a-InGaZnO4 at a low density of 5.53 g/cm³, Ga atom (bonded to 4 O and 1 H; to 4 O without the defect; 1.80 Å from the defect) at interstitial H (charge -1; as H on metal; nearest metals Zn at 1.7 Å, Ga at 1.8 Å, Zn at 2.2 Å, Ga at 2.9 Å and Ga at 3.1 Å) by LAK on r2SCAN geometries (remark: such values missed their lab check; a learned potential made the glass; usually not the lowest form at this charge) => quadrupole coupling C_Q of ⁷¹Ga -10.2 MHz